First-principles data

According to DFT-r2SCAN, Mo(110)/bcc-Ta(110) (coincidence interface, interfacial solute: Sb) (substituting on the most compressed Mo site, one solute atom per 0.63 nm², matched at 9:8 surface cells, rotated by 19.5°, Ta strained by 1.1% and 1.1%) (remark: not checked against measurements; an idealized interface, with no sites tried inside the Ta; an atom of the conductor has entered the other material) has a dopant or impurity segregation energy, bulk Mo substitutional site as zero (negative if trapped) of 0.01 eV.
At the DFT-r2SCAN level, palladium at the Σ9 (221)[1-10] symmetric tilt grain boundary in bcc molybdenum (substituting on the most open Mo site, one solute atom per 0.89 nm²) (remark: this method missed its lab check) shows a dopant or impurity segregation energy, bulk Mo substitutional site as zero (negative if trapped) of -0.83 eV.
According to DFT-r2SCAN, interfacial S at coincident Mo(110)/w-AlN(000-1) (N-terminated) (one solute atom per 0.84 nm², matched at 6:5 surface cells, rotated by 19.5°, AlN strained by 1.4% and -0.6%) (remark: not checked against measurements; an idealized interface, with no sites tried inside the AlN) has an E_seg at the most favorable segregation site, relative to a substitutional site in bulk Mo (negative if bound) of -2.51 eV.
According to DFT-PBEsol, germanium at the coincidence-lattice interface of molybdenum (110) with the nitrogen-terminated (111) face of TiN (one solute atom per 0.98 nm², matched at 14:13 surface cells, rotated by 0.8°, TiN strained by 0.2% and -2.7%) (remark: not checked against measurements; an idealized interface, with no sites tried inside the TiN) has an E_seg at the most favorable segregation site, relative to a substitutional site in bulk Mo (negative if bound) of -0.30 eV.